DFT results

At the r²SCAN+rVV10 with HSE06 band edges level, the YOF(0001)/AgScO2(0001) interface shows a valence band offset Ev(YOF) − Ev(AgScO2) of -3.49 eV and a conduction band offset Ec(YOF) − Ec(AgScO2) of -0.355 eV.

At the r²SCAN+rVV10 with HSE06 band edges level, the CaH2(001)/CsBr(110) interface shows a valence band offset Ev(CaH2) − Ev(CsBr) of 1.72 eV and a conduction band offset Ec(CaH2) − Ec(CsBr) of 0.279 eV.

At the r²SCAN+rVV10 with HSE06 band edges level, the Cs2HgO2(001)/MgF2(100) interface shows a valence band offset Ev(Cs2HgO2) − Ev(MgF2) of 8.00 eV and a conduction band offset Ec(Cs2HgO2) − Ec(MgF2) of 1.78 eV.

At the r²SCAN+rVV10 with HSE06 band edges level, the Sr3V2O8(01-12)/Si(100) interface, coincidence cell 2 shows a valence band offset Ev(Sr3V2O8) − Ev(Si) of -4.07 eV and a conduction band offset Ec(Sr3V2O8) − Ec(Si) of 0.0443 eV.

According to r²SCAN+rVV10 with HSE06 band edges, Fm-3m AgBr(110) on I-42d CuInSe2(110) has a valence band offset Ev(AgBr) − Ev(CuInSe2) of -0.756 eV and a conduction band offset Ec(AgBr) − Ec(CuInSe2) of 0.446 eV.

At the r²SCAN+rVV10 with HSE06 band edges level, the triclinic HfZrO4(101) [baddeleyite (-101)]/CdCN2(01-12) interface shows a valence band offset Ev(HfZrO4) − Ev(CdCN2) of -0.930 eV and a conduction band offset Ec(HfZrO4) − Ec(CdCN2) of 0.841 eV.

At the r²SCAN+rVV10 with HSE06 band edges level, the LiCoO2(0001)/ferroelectric orthorhombic ZrO2(210) interface shows a valence band offset Ev(LiCoO2) − Ev(ZrO2) of 0.910 eV and a conduction band offset Ec(LiCoO2) − Ec(ZrO2) of -0.338 eV. As measured, the interface of ZrO2 with LiCoO2 has a valence band offset of 1.7 eV (in size, film, ZrO2 sputter-deposited on LiCoO2, XPS core levels).

According to r²SCAN+rVV10 with HSE06 band edges, the cubic LaAlO3(110)/tetragonal PbTiO3(100) interface has a valence band offset Ev(LaAlO3) − Ev(PbTiO3) of -0.747 eV and a conduction band offset Ec(LaAlO3) − Ec(PbTiO3) of 1.26 eV.

According to r²SCAN+rVV10 with HSE06 band edges, the HfS2(0001)/tetragonal HfO2(101) interface has a valence band offset Ev(HfS2) − Ev(HfO2) of 0.834 eV and a conduction band offset Ec(HfS2) − Ec(HfO2) of -3.62 eV.

At the r²SCAN+rVV10 with HSE06 band edges level, the La2Zr2O7(110)/Ca3WO6(010) interface shows a valence band offset Ev(La2Zr2O7) − Ev(Ca3WO6) of 0.464 eV and a conduction band offset Ec(La2Zr2O7) − Ec(Ca3WO6) of 1.39 eV.

According to r²SCAN+rVV10 with HSE06 band edges, Fm-3m PbTe(100) on P2/c ZnWO4(111) has a valence band offset Ev(PbTe) − Ev(ZnWO4) of 3.05 eV and a conduction band offset Ec(PbTe) − Ec(ZnWO4) of -0.914 eV.

At the r²SCAN+rVV10 with HSE06 band edges level, the Ag2O3(010)/Cu2ZnGeSe4(103) interface shows a valence band offset Ev(Ag2O3) − Ev(Cu2ZnGeSe4) of -0.858 eV and a conduction band offset Ec(Ag2O3) − Ec(Cu2ZnGeSe4) of 0.0470 eV.

According to r²SCAN+rVV10 with HSE06 band edges, the cubic ZnS(110)/KNdS2(10-14) interface (remark: 4f levels left out) has a valence band offset Ev(ZnS) − Ev(KNdS2) of -0.142 eV and a conduction band offset Ec(ZnS) − Ec(KNdS2) of 0.190 eV.

At the r²SCAN+rVV10 with HSE06 band edges level, C2/c V2Se9(110) on Pm-3m BaSnO3(100) shows a valence band offset Ev(V2Se9) − Ev(BaSnO3) of 1.61 eV and a conduction band offset Ec(V2Se9) − Ec(BaSnO3) of 0.559 eV.

According to r²SCAN+rVV10 with HSE06 band edges, the La2TiO5(001)/Si3Ge(112) [diamond structure (110)] interface has a valence band offset Ev(La2TiO5) − Ev(Si3Ge) of -3.51 eV and a conduction band offset Ec(La2TiO5) − Ec(Si3Ge) of 0.756 eV.

At the r²SCAN+rVV10 with HSE06 band edges level, the BaB2Se6(001)/CuInS2(110) interface shows a valence band offset Ev(BaB2Se6) − Ev(CuInS2) of -0.741 eV and a conduction band offset Ec(BaB2Se6) − Ec(CuInS2) of 0.661 eV.